Computed values

compound	method	ideal work of separation [J/m²]	shortest interatomic distance across the interface [angstrom]	interface dipole [eV]
P63/mmc K3As(0001) on Fm-3m SrS(100)	r2SCAN+rVV10	0.29	3.07	-0.60
orthorhombic Sb2S3 (100) on orthorhombic ZnGeN2 (010)	r2SCAN+rVV10	0.55	2.22	-0.14